Computed values

Within GGA-PBEsol, Si substituting for As (next to 1 Al and 3 Ga) in Ga2Al4N3As3 [P3m1] (1 in 9) is found to have a ΔE_sub of 0.60 eV.
Within DFT-LDA, Ni substituting for Pt in Sc4PtAu2Zn [R-3m] (1 in 4) (remark: doubtful: it includes the strain energy of another functional's geometry) is found to have a ΔE_sub of 1.68 eV.
Within GGA-PBEsol, the point defect Cl_{Se} (site 2 of 2) in rhombohedral GaY8P3Se4 [R-3m] (sublattice concentration 1/8) is found to have a ΔE_sub of 0.64 eV.
The point defect P_{Ge} (site 2 of 3) in monoclinic Sn2Ge3 [C2/m] (sublattice concentration 1/18) was studied in GGA-PBEsol, where its ΔE_sub equals 0.46 eV.
Within AM05, the point defect Cl_{C} in tetragonal Zn2Ru2YC [P4/mmm] (sublattice concentration 1/4) (remark: doubtful: it includes the strain energy of another functional's geometry) is found to have a ΔE_sub of 1.01 eV.
The point defect Na_{K} in orthorhombic NbKO3 (sublattice concentration 1/6) was studied in r²SCAN+SOC, where its ΔE_sub equals 0.32 eV.
Within r²SCAN, the point defect S_{Se} (site 4 of 4) in triclinic RuMo2Se4 [P-1] (sublattice concentration 1/16) is found to have a ΔE_sub of -0.33 eV.
Within PET-OMat-S (machine-learned potential), the point defect Ni_{Cu} in trigonal Cu2Pt7 [P-31m] (sublattice concentration 1/6) is found to have a ΔE_sub of 0.25 eV.
Within MACE-MPA-0+D3(BJ) (machine-learned potential), Te substituting for S (site 4 of 7) in Mg2Zn6S7Se [P3m1] (1 in 21) is found to have a ΔE_sub of 1.18 eV.
Within GGA-PBEsol, the point defect Bi_{Sb} (site 3 of 5) in trigonal Al2Ga4AsSb5 [P3m1] (sublattice concentration 1/20) is found to have a ΔE_sub of 0.51 eV.
The point defect O_{F} (next to 1 Fe and 2 Mg) in monoclinic FeMgF4 [C2/c] (sublattice concentration 1/16) was studied in GGA-PBEsol, where its ΔE_sub equals 1.01 eV.
Within r²SCAN, the point defect Ge_{Ga} in cubic GaRbFr2F6 [Fm-3m] (sublattice concentration 1/4) is found to have a ΔE_sub of 3.33 eV.
Within GGA-PBEsol, the point defect Pt_{Pd} (4-fold site) in orthorhombic Al4AgPd3Y2 [C222] (sublattice concentration 1/9) is found to have a ΔE_sub of -0.45 eV.
Within HSE, the point defect Ca_{Hf} in tetragonal HfCo2Si2 [I4/mmm] (sublattice concentration 1/5) is found to have a ΔE_sub of 1.21 eV.
The point defect Ga_{Ti} in monoclinic TiZrSe4 [P2/m] (sublattice concentration 1/4) was studied in HSE (remark: doubtful: it includes the strain energy of another functional's geometry), where its ΔE_sub equals 3.54 eV.
The point defect Ga_{Pt} (next to 3 Pt and 3 Te) in mitrofanovite Pt3Te4 (sublattice concentration 1/12) was studied in PET-OMAD-S (machine-learned potential), where its ΔE_sub equals 0.31 eV.
Within vdW-DF2, the point defect Br_{S} (site 1 of 3) in orthorhombic Cu2AgPS4 [Pmn21] (sublattice concentration 1/16) (remark: doubtful: it includes the strain energy of another functional's geometry) is found to have a ΔE_sub of 0.28 eV.
Within r²SCAN, Be substituting for Mg in Li2MgCdBi2 [P-4m2] (1 in 4) is found to have a ΔE_sub of 1.72 eV.
The point defect Ge_{Si} in hexagonal PtY2Si3 [P6/mmm] (sublattice concentration 1/12) was studied in GGA-PBEsol, where its ΔE_sub equals 0.29 eV.
The point defect Cu_{Ni} in tetragonal AlNi2V [P4/mmm] (sublattice concentration 1/16) was studied in r²SCAN+rVV10, where its ΔE_sub equals 0.75 eV.
Within r²SCAN+rVV10, the point defect Mn_{Co} (9-fold site) in orthorhombic ZnCo2Y6 [Immm] (sublattice concentration 1/8) (remark: doubtful: it includes the strain energy of another functional's geometry) is found to have a ΔE_sub of 0.09 eV.
Within SOGGA, the point defect Br_{O} in monoclinic Sn2OF5 [C2/m] (sublattice concentration 1/4) (remark: doubtful: it includes the strain energy of another functional's geometry) is found to have a ΔE_sub of 3.83 eV.
Br substituting for Te in W2Mo2S7Te [Pm] (1 in 4) was studied in HSE06+D3(BJ) (remark: doubtful: it includes the strain energy of another functional's geometry), where its ΔE_sub equals 0.68 eV.
The point defect Bi_{Re} (site 1 of 2) in trigonal ReMoS2Te2 [P3m1] (sublattice concentration 1/6) was studied in rVV10, where its ΔE_sub equals 0.81 eV.